Simulation summary

formula & method & work of separation W$_{sep}$ [J m-2] & d$_{min}$ (film–substrate) [Å] & interface dipole (ID) [eV] \\
\hline
Cmcm BaZnOS(010) on Fd-3m MgRh2O4(100) & r2SCAN+rVV10 & 1.40 & 2.02 & -0.68 \\